DFT results

L12 Ag3In | WC (remark: doubtful: it includes the strain energy of another functional's geometry) | total-energy difference E − E_P-6m2: -81.29 meV atom⁻¹